trigonal Bi$_4$S$_4$I$_3$Cl (P3m1, No. 156) | r²SCAN+D3(BJ) | highest zone-centre vibration of the computed cell: 247.8 cm⁻¹ | energy of mixing from BiSCl and BiSI in the P3m1 structure: 3.288 meV/atom